Calculated properties

PBEsol predicts that a (001) slab of FeAuZn (space group P4/nmm) (film thickness 9.5 Å) has a work function φ of 4.93 eV. r2SCAN gives a (100) slab of ZrNi₂Cu (space group I4/mmm) (film thickness 7.6 Å) a work function φ of 4.03 eV. LDA gives a (001)-oriented film of RhPt₂ (ca. 12 Å thick, outermost platinum exchanged for iridium) a work function φ of 5.77 eV. PBEsol gives a (110) slab of Sc₂IrCo (space group Fm3̄m) (film thickness 11.1 Å) a work function φ of 4.03 eV.